1. BaInPdSn (space group No. 160): GGA-PBEsol cell volume per atom 28.4 Å³ per atom